Calculated properties

Mo0.75Zr0.25S2 (R3m), randomly substituted solid solution; r²SCAN+rVV10; mean nearest neighbour distances (Mo–S): 2.42 Å; mean nearest neighbour distances (Zr–S): 2.54 Å
beta-Si3N4, iron-for-silicon substitution; r²SCAN with HSE06 band edges; unpaired electrons (charge +1): 1; unpaired electrons (charge 0): 4; unpaired electrons (charge -1): 5; unpaired electrons (charge -2): 4
A15 Mo3Ge(110) surface (Pm-3n), Ge-terminated, with Mo beneath; DFT-r2SCAN; work function: 4.6 eV
Cu2MgSiSe4(105) surface (I-42m), Cu-terminated, with Se and Mg beneath, from the bulk band edges; DFT-r2SCAN; electron affinity: 3.8 eV